Computed values

Q: What does r²SCAN give for Mg₃Rh₃Ge (R-3m, no. 166)?
A: The absorption of a small sphere in water (400 to 700 nm) is 18 μm²/μm³ and the absorption of a small sphere in water (700 to 1350 nm) is 4.5 μm²/μm³.

Task: estimate the r2SCAN+rVV10 result for BiIn₃Te₆ (P2₁/m, no. 11).
Answer: nearest neighbours (In–Te) 2.79 Å and nearest neighbours (Bi–Te) 3.00 Å

Task: estimate the r2SCAN+rVV10 result for AsS (P2₁2₁2₁, no. 19).
Answer: electron density of states mass 1.8 m_e, effective density of conduction states at 300 K 6e+19 per cm³, distance to the next conduction band 0.00 eV, hole mass 1.8 m_e, hole density of states mass 3.3 m_e and effective density of valence states at 300 K 1.5e+20 per cm³

Task: estimate the r²SCAN result for Ta2Rh5Ge (Pbam).
Answer: wavelength (dip in reflectance) 670 nm and reflectance (dip in reflectance) 50 %

Task: estimate the r2SCAN+rVV10 result for Y₂ZnTe (Cmcm, no. 63).
Answer: plasma frequency 2.82 eV, rms Fermi velocity 3.57 ×10⁵ m/s, resistivity times mean free path 23.3 ×10⁻¹⁶ Ω m², lowest plasma frequency 1.79 eV, highest plasma frequency 3.32 eV and resistivity times mean free path along best axis 17.0 ×10⁻¹⁶ Ω m²

Task: estimate the r2SCAN+rVV10 shifted to the HSE06 gap result for Na₃CeNp₂Te₆ (C2/m, no. 12).
Answer: refractive index at long wavelengths 2.59, electronic permittivity 6.70, refractive index at 589 nm 3.17, birefringence at long wavelengths 0.311, birefringence at 589 nm 0.950 and onset of direct absorption at 1 per μm 1.82 eV

Task: estimate the r²SCAN result for Sr₄Pt₂Ag (R-3m, no. 166).
Answer: states at the Fermi level 0.60 per eV per atom

Q: What does r2SCAN+rVV10 give for C6H6CuIN2O (P21/c)?
A: The nearest neighbours (N–H) is 1.01 Å, the nearest neighbours (C–H) is 1.08 Å, the nearest neighbours (C–O) is 1.24 Å, the nearest neighbours (C–N) is 1.34 Å, the nearest neighbours (C–C) is 1.38 Å and the nearest neighbours (Cu–N) is 2.01 Å.

Task: estimate the r2SCAN+U result for Np3CmO8 (P-1).
Answer: electrons per atom (filled shells, Cm 5f) 7.1, band centre from the valence band top (filled shells, Cm 5f) -1.36 eV, electrons per atom (filled shells, O 2p) 4.7 and band centre from the valence band top (filled shells, O 2p) -3.50 eV

Q: What does HSE give for BaCoO₃ (C2, no. 5)?
A: The calculated least direct gap is 2.22 eV.

Q: What does r2SCAN+rVV10 give for Cs₃InBi₂ (Ibam, no. 72)?
A: The mean Bader charge (Cs) is 0.67 e, the mean Bader charge (In) is 0.28 e and the mean Bader charge (Bi) is -1.15 e.

Task: estimate the r²SCAN result for Na₂AgF₄ (P2₁/c, no. 14).
Answer: formation energy -2.27 eV per atom